According to PBE, CoAuCu2Sn4 (P3m1) (at 1.5 GPa) has a change in volume of -1.643 %. At the r2SCAN level, hexagonal ThRh₂ (P6₃/mmc) (at 4.5 GPa) shows a change in volume of -2.695 %. According to PBE, tetragonal Sr₂ZrTiO₆ (P4/mmm) (at 10 GPa) has a change in volume of -5.388 %. According to PBE, w-BN (P63mc) (at 8 GPa) has a change in volume of -2.050 %. According to PBEsol, tetragonal CsTlNb₂O₇ (P4/mmm) (at 4 GPa) has a change in volume of -4.748 %. At the PBE level, Si5C3Ge2 (I-4m2) (at 1.5 GPa) shows a change in volume of -1.125 %. At the r2SCAN level, hexagonal Co₄NiGe (P6̄m2) (at 7.5 GPa) shows a change in volume of -3.543 %. According to PBE, hexagonal Ta₅NbC₆ (P6̄) (at 6 GPa) has a change in volume of -2.307 %. According to PBE, hcp Y (P63/mmc) (at 4 GPa) has a change in volume of -8.336 %. According to PBEsol, Pb2ZrNbO6 (P4/mmm) (at 5 GPa) has a change in volume of -2.588 %. At the r²SCAN+rVV10 level, tetragonal CuSn₃O₄ (P4mm) (at 1.5 GPa) shows a change in volume of -3.944 %. According to PBEsol, GaB2N2P (P3m1) (at 12 GPa) has a change in volume of -5.067 %. At the r²SCAN+D3(BJ) level, CuGaO2 (I4mm) (at 12 GPa) shows a change in volume of -14.36 %. According to r2SCAN, hexagonal Ta₂Al₃C₄ (P6₃/mmc) (at 10 GPa) has a change in volume of -3.979 %. According to r2SCAN, hexagonal Y₂InGaS₆ (P6̄m2) (at 3 GPa) has a change in volume of -3.515 %. At the PBEsol level, trigonal TiSi₃C₄ (P3m1) (at 3 GPa) shows a change in volume of -1.393 %. At the PBE level, tetragonal Bi₂ScAlO₆ (P4/mmm) (at 6 GPa) shows a change in volume of -3.344 %. According to LDA, tetragonal PbRu₂SnO₆ (P4/mmm) (at 4 GPa) has a change in volume of -1.732 %. According to PBE+D3(BJ), trigonal ordered Hf₀.₂Ti₀.₈Se₂ (P3̄m1) (at 6 GPa) has a change in volume of -9.798 %. At the PBE level, BaSnO2S (P4/mmm) (at 2.5 GPa) shows a change in volume of -2.719 %. At the LDA level, hexagonal Rb₂Te (P6₃/mmc) (at 4.5 GPa) shows a change in volume of -15.57 %. According to PBE, rhombohedral ordered Mg₀.₆Zn₀.₄O (R3̄m) (at 4 GPa) has a change in volume of -2.417 %. According to PBEsol, In4Cl3Br (P4/mmm) (at 1.5 GPa) has a change in volume of -4.429 %. At the PBEsol level, gamma-TiCu (P4/nmm) (at 6 GPa) shows a change in volume of -3.729 %. At the PBE level, InAlN2 (P3m1) (at 4.5 GPa) shows a change in volume of -2.753 %. According to PBE, hexagonal AgInPCl (P6̄m2) (at 2 GPa) has a change in volume of -4.477 %. According to PBEsol, trigonal SnSi₅C₆ (P3m1) (at 15 GPa) has a change in volume of -6.338 %. According to rev-vdW-DF2, rhombohedral AgBiNCl (R3m) (at 2 GPa) has a change in volume of -2.740 %. At the PBE level, rhombohedral KLuS₂ (R3̄m) (at 1 GPa) shows a change in volume of -2.080 %. According to PBE, rhombohedral NaInO₂ (R3̄m) (at 10 GPa) has a change in volume of -8.736 %. According to LDA, hexagonal K₃Cl₂I (P6̄m2) (at 8 GPa) has a change in volume of -20.45 %. According to r2SCAN, CuIn2SnO6 (P-6m2) (at 20 GPa) has a change in volume of -9.056 %.